{"compound": "Br_S in free-standing monolayer GaS", "method": "r2SCAN+rVV10", "favoured charge state q for EF in the middle of the gap [e]": 1}
{"compound": "reaction Zr(CH3NCH2)(N(CH3)2)2(Cp)* → Zr(N(CH3)2)2(Cp)* + CH3NCH2* on Si-terminated ZrSi2(021) (axes c < a < b)", "method": "RPBE//rev-vdW-DF2", "barrier height from the adsorbed reactant to the transition state [eV]": 1.07}
{"compound": "otherwise hydrogen-terminated Si(111) surface", "system": "reaction SiH3Cl(g) → SiH2Cl* + H* (dissociative adsorption) at two neighbouring top atoms (bare Si and bare Si), 1.15 nm² simulation cell", "method": "transition-state theory on r2SCAN+rVV10", "remark": "this method missed its lab check on barriers", "log10 of the reaction rate per free site in s⁻¹ from the gas at 1 Torr and 400 °C": 3.5, "log10 of the reaction rate per free site in s⁻¹ from the gas at 1 Torr and 600 °C": 3.3, "log10 of the reaction rate per free site in s⁻¹ from the gas at 1 Torr and 800 °C": 3.3, "log10 of the reaction rate per free site in s⁻¹ from the gas at 1 Torr and 1000 °C": 3.3, "base-10 logarithm of the rate constant (s⁻¹) at 400 °C, with the adsorbed state as the initial state": 11.4, "base-10 logarithm of the rate constant (s⁻¹) at 600 °C, with the adsorbed state as the initial state": 11.5}
{"compound": "180° ferroelectric domain wall lying in the (11-20) plane of wurtzite BeO", "system": "armchair IDB, ε11 = ε22 = -4% (3 = polar axis)", "method": "r2SCAN+rVV10", "remark": "not checked against measurements; small changes of the gap are unreliable", "theoretical bandgap energy (of a single domain, on the supercell's k-mesh) [eV]": 9.02, "theoretical bandgap energy (with the walls, on the supercell's k-mesh) [eV]": 9.09, "upward shift of the valence band top from its single-domain position [eV]": -0.05, "CBM relative to the single-domain CBM [eV]": 0.02}
{"compound": "isolated neutral Cr–Ge atom pair", "system": "most stable electronic state found, E = 0 for the dissociated atoms", "method": "scalar-relativistic LDA", "remark": "not checked against measurements", "interaction potential at an internuclear distance of 2 Å [eV]": -1.684, "interaction potential at an internuclear distance of 2.2 Å [eV]": -2.300}
{"compound": "RuAl(110) with 9.0 F per nm² on its terrace", "system": "etch step *AlF + *F → AlF2(g) (the Al is an adatom, and takes F from the terrace), in-plane supercell area: 1.00 nm2", "method": "RPBE//r2SCAN+rVV10", "remark": "not checked against measurements; its electronic state is in doubt; r2SCAN+rVV10's magnetism here may be an artefact", "ETS − EIS [eV]": 0.05, "transition-state energy relative to the adsorbed products [eV]": 0.39}
{"compound": "low-density amorphous InGaZnO4 (5.53 g/cm³)", "system": "Zn atom (bonded to 4 O; 3.50 Å from the defect) at interstitial H (charge -1; as H on metal; nearest metals Ga at 1.6 Å, Zn at 2.0 Å, Ga at 2.6 Å, Zn at 3.1 Å and In at 3.2 Å)", "method": "HSE06 on r2SCAN geometries", "remark": "such values missed their lab check; a learned potential made the glass; usually not the lowest form at this charge", "C_Q(⁶⁷Zn) [MHz]": 26.8}
{"compound": "amorphous InGaO_x (In/Ga = 3/1)", "system": "O atom (bonded to 2 In and 1 Ga; 3.01 Å from the defect) at an O vacancy (charge +2; the missing O was bonded to 3 In and 1 Ga; nearest metals In at 2.4 Å, In at 2.4 Å, In at 2.7 Å, Ga at 3.0 Å and Ga at 3.5 Å)", "method": "r²SCAN", "remark": "not checked against measurements; a learned potential made the glass; includes a lasting rearrangement of the glass; without the cell's charged background, about 0.2 eV higher per unit of positive charge; with the core hole its sign may differ", "initial-state ΔBE(O 1s) vs. the O mean in the defect-free film [eV]": -0.14, "ΔEB(O 1s, initial state) with respect to the same site in the defect-free cell [eV]": -0.18}
{"compound": "the reaction HCO* → CO* + H* on Si-terminated PtSi(011) (axes b < a < c)", "method": "rev-vdW-DF2", "remark": "this method missed its lab check", "barrier height from the adsorbed reactant to the transition state [eV]": 0.75}
{"compound": "clean (10-10)-oriented AlN surface", "system": "surface N atom (bonded to 3 Al, and to Mo of the adsorbate; 0.1 Å above the adsorbate-free surface's top heavy atom) beside reacted MoO2Cl2 (split into ClMoO2 (on Al and N) and Cl (on Al)), coverage 1.08 × 10¹⁴ cm⁻²", "method": "r2SCAN on r2SCAN+rVV10 geometries", "remark": "other products may be lower", "Bader effective charge of nitrogen in the ground state [e]": -2.13, "Bader charge on core-ionised N, counting the hole's positive charge [e]": -1.66}
{"compound": "orthorhombic Nb2B3", "space_group": "#63", "system": "r2SCAN cell and atomic positions, with b > a > c", "method": "PBEsol", "Fermi velocity averaged over the Fermi surface [×10⁵ m/s]": 6.74}
{"compound": "reaction SiOCH(CH2N(CH3)2)(CH3)* → dmap* + Si* on Ni(111)", "system": "dmap: 1-dimethylamino-2-propoxide", "method": "harmonic transition-state theory on rev-vdW-DF2", "remark": "this method missed its lab check on barriers", "lg(k_fwd/s⁻¹) at 200 °C": 1.5, "lg(k_fwd/s⁻¹) at 300 °C": 3.5, "lg(k_fwd/s⁻¹) at 400 °C": 4.9, "base-10 logarithm of the per-site reverse rate constant in s⁻¹ at 300 °C and unit coverages": 7.4}
{"compound": "Br-loss channel forming Mn(CO)3⁻ in DEA to gaseous MnBr(CO)3", "method": "r2SCAN-D4//ωB97X-D3(BJ)", "remark": "not checked against measurements; the double hybrid and the other functionals disagree; a ground state's spin is unsure", "thermochemical reaction threshold ΔE(0 K) [eV]": 2.13}
{"compound": "amorphous TiO2 with 4.1 OH/nm²", "system": "inhibitor layer of butanethiol (bound by BuSH + OH* → C4H9S* + H2O), 1.46 nm² periodic slab model", "method": "r2SCAN+rVV10", "remark": "this method missed its lab check on layers' densities and losses; one patch of a glass that a learned potential made; the full layer is unfavourable at 200 °C and 100 Pa", "stepwise reaction energy per added molecule for a coverage increase from 2 to 2.7 molecules/nm² [eV]": 0.18, "stepwise reaction energy per added molecule for a coverage increase from 2.7 to 3.4 molecules/nm² [eV]": 0.60}
{"compound": "BaSnO3 perovskite", "system": "(110) film at -2% biaxial strain, space group Cmmm, pseudocubic axes a ≤ b", "method": "PBEsol on r2SCAN+rVV10 geometries", "remark": "not checked against measurements; functionals give different space groups", "mean Born effective charge Z*aa of O [e]": -2.40, "mean O BEC along b [e]": -2.41, "average Born effective charge of O along the c axis [e]": -2.39}
{"compound": "gas-phase reaction Ga(OMe) → Ga + OMe", "method": "a collision-limit estimate on ωB97M(2)//PBE0-D3(BJ)", "remark": "not checked against measurements", "upper limit of log10 k∞ (k∞ in s⁻¹) at 200 °C": -28.6, "upper limit of log10 k∞ (k∞ in s⁻¹) at 300 °C": -20.8, "upper limit of log10 k∞ (k∞ in s⁻¹) at 400 °C": -15.3}